First-principles data

r²SCAN+rVV10 run on β-Si3N4(0001) with 6.0 OH and 6.0 NH per nm², after adsorbing 0.7 HCl per nm², 1.50 nm² cell (remark: from a provisional projection; the starting surface has a lower form) finished: mean H-N ICOHP for added hydrogen bonded to 1 N = -8.65 eV, ICOBI-derived mean bond order of H–N bonds formed by added H having 1 N in the first coordination shell = 0.77
r2SCAN meta-GGA run on O-deficient site (V_O) with added N close to the a-Al₂O₃/a-InGa₃Zn₂O₈ interface, in the amorphous Al₂O₃, 5.2 Å away from interface 1 (remark: one site in one model; a lower structure may be missing; the defect moves or rebonds away from this site; includes a wider rearrangement of the stack; not checked against measurements) finished: binding energy with respect to atomic N (positive = exothermic binding) at EF = EV of amorphous InGa₃Zn₂O₈ = 3.50 eV